Computed values

La2SrTeO7 (P21/c) by r²SCAN → formation energy -2.9 eV atom⁻¹